Computed values

We ran PBE on Ag at the In position (site 1 of 3) in Pt2In3Sn intermetallic in #160 (dopant: Ag, 16.7%) and found that its density of states N(E) averaged over approximately E_F ± 0.4 eV is 0.378 states/eV per atom.
We ran PBE on a neutral Hf monovacancy (site 1 of 3) in Zr3Hf3CN5 in #8 (cell size N_atoms = 36) and found that its density of states N(E) averaged over approximately E_F ± 0.4 eV is 0.284 states/eV per atom.
We ran rVV10 on indium gallium aluminum arsenide (InGaAlAs3) in #156 (remark: doubtful: the gap is so narrow that the bands may be crossed or inverted) and found that its calculated energy gap is 0.05 eV.
When a sheet of Hf2TeSe3 in #164 (2-layer-thick film) is calculated with PBEsol, the WF is 5.03 eV.
We ran HSE03 on the (110) surface of TiS2 in I-42d (5.7 Å film) and found that its EA is 5.21 eV.
When a sheet of NiClI in #160 (1L) is calculated with PBE+D3(BJ), the average nearest-neighbor distance is 2.537 angstrom, the vertical height h between the lowest and highest atoms is 2.826 angstrom and the lattice constant a is 3.712 angstrom.
We ran PBE on Sr2HfZrO6 in I4/m (remark: doubtful: the cell and its end members may not have kept one structure) and found that its enthalpy of mixing ΔH_mix from the I4/mcm end members SrZrO3 and SrHfO3 is 0.099 meV per atom.
We ran BLYP on a (11-20)-oriented surface of scandium aluminum nitride (ScAlN2) in #160 (t_film = 11.5 Å) (remark: doubtful: it includes the strain energy of another functional's geometry) and found that its γ_surf is 1.16 J/m2.
When BaSrGa8 intermetallic in #12 is calculated with PBE+D3(BJ) (remark: doubtful: it includes the strain energy of another functional's geometry), the ΔH_f is -0.46 eV/atom.
When the Y2CO(10-10) surface in #166 (t_film = 5.0 Å) is calculated with PBE, the density of states N(E) averaged over approximately E_F ± 0.2 eV is 0.359 states/eV per atom.
We ran PBEsol on the (100) surface of YSc3In2N6 in C2/m (4.9 Å film) and found that its WF is 4.23 eV.
When F substituting for O (site 4 of 5) in W3MoO12 in Amm2 (1 in 24) is calculated with PBEsol, the calculated maximum bandgap in the neighbourhood of the Fermi energy is 0.472 eV and the calculated HOMO-LUMO energy gap ΔE_HL is 0.000 eV.